* KZnSb [P63/mmc, #194], H interstitial: r2SCAN+rVV10, against HSE06's band edges defect donor level below the conduction band edge 1.20 eV, Hi acceptor level above the VBM 0.21 eV, deepest defect level measured from the nearest band edge 0.21 eV